- Sc$_{2}$SbSe (R$\bar{3}$m): r²SCAN near-Fermi-level density of states (DOS, window half-width ≈ 0.2 eV) 0.477 states/eV per atom, average v$_{F}$ 4.982 10⁵ m/s, modulus of rigidity (Hill average) 47.09 GPa, isotropic Young's modulus in the Voigt–Reuss–Hill (VRH) scheme 117.1 GPa, C11 132.1 GPa, C12 38.18 GPa
- Ni2AuAl (F-43m): GGA-PBEsol near-Fermi-level density of states (DOS, window half-width ≈ 0.2 eV) 0.600 states/eV per atom, average v$_{F}$ 5.374 10⁵ m/s